{"formula": "Cs2RbKCd4Sb2As2", "sg": "P1", "xc": "HSE06 hybrid DFT", "CsRbCd2SbAs–CsKCd2SbAs mixing energy (P1 endmembers as reference) [meV atom⁻¹]": -0.371}